Computed values

HSE06 run on HfTiGa4Al6 (I-42m) (remark: doubtful: the cell and its end members may not have kept one structure) finished: mixing enthalpy with respect to P-4m2 HfGa2Al3 and P-4m2 TiGa2Al3 = 6.450 meV per atom